At the linear response in PBEsol level, orthorhombic Ra2AgAu [Amm2, #38] shows an electron-phonon coupling λ of 0.30.